Cu_4 on O-terminated TiN(111), O filling every site of the next N layer, adsorption only, no surface reaction by PBEsol (remark: the same calculation in r2SCAN+rVV10 missed its lab check; an idealized termination) → energy of the heaped or upright form less the flat-lying form -0.50 eV
3-atom Rh cluster on α-cristobalite SiO2(101) with 4.9 F per 100 Å², adsorption only, no surface reaction by r2SCAN+rVV10 (remark: this method missed its lab check; rests on an intact structure that is metastable against reacting with the surface; the flat form isn't level) → energy of the heaped or upright form less the flat-lying form 0.07 eV
a 5-atom Au cluster on monolayer MoS2, unreacted with the surface by PBEsol (remark: the same calculation in r2SCAN+rVV10 missed its lab check; the flat form isn't level) → energy of the heaped or upright form less the flat-lying form -0.33 eV
3-atom Co cluster adsorbed on Si(111) whose top Si atoms each carry one CH3, adsorption only, no surface reaction by r2SCAN+rVV10 (remark: this method missed its lab check; may include a change of the surface itself; an atom lies within the surface; the flat form isn't level) → energy of the heaped or upright form less the flat-lying form 2.03 eV